Calculated properties

Formula  Symmetry  Theory  Remark  Formation energy per atom [eV atom⁻¹]
SnCuP  P-62m, #189  r2SCAN meta-GGA  -  0.24
In₃P₂As  P-4m2, #115  PET-OMat-S (machine-learned potential)  -  -0.23
In₄PAs₃  I-42m, #121  WC  -  -0.20
HfNbCN  Pmma, #51  HSE06 hybrid DFT  doubtful: it includes the strain energy of another functional's geometry  -1.04
ZrCu₂SiGe  Cmcm, #63  HSE06 hybrid DFT  -  -0.42
Sc6Co3In2Ga  Cmmm  DFT (PBEsol)  -  -0.46
BaSr₂CaS₄  Cmmm, #65  r2SCAN meta-GGA  -  -2.45
Nb₂Si₃C₅  P3m1, #156  DFT-LDA  doubtful: it includes the strain energy of another functional's geometry  0.08